Calculated properties

SnCu2Au3 in R32, No. 155 by r2SCAN+SOC → E_form 0.04 eV per atom
ScTeSe in Cm by AM05 (remark: doubtful: it includes the strain energy of another functional's geometry) → E_form -1.16 eV per atom
SnZr2S6 in P-3m1, No. 164 by LAK (remark: doubtful: it includes the strain energy of another functional's geometry) → E_form -1.38 eV per atom
AgYOSe in P4/nmm, No. 129 by r2SCAN → E_form -2.19 eV per atom
Al4InP3As2 in Imm2, No. 44 by PET-OMAD-S (machine-learned potential) → E_form -0.44 eV per atom
Ir4Ga4AlB in C2/m by HSE06 → E_form -0.54 eV per atom
Nb2ZrHf3N6 in P-6m2, No. 187 by MS-PBEl → E_form -1.43 eV per atom
AuNaO2 in Cmcm, No. 63 by PBEsol → E_form -0.78 eV per atom
ZrYSb in P4/nmm, No. 129 by HSE06 → E_form -0.98 eV per atom
RuV2NbN4 in P3m1, No. 156 by PBEsol → E_form -0.80 eV per atom
Ga2InP2As in I-4m2, No. 119 by PBEsol → E_form -0.29 eV per atom
CdSiAs2 in P-4m2, No. 115 by r2SCAN → E_form -0.10 eV per atom [observed: CdSiAs2 (I-42d): formation enthalpy = -74.5 kJ/mol]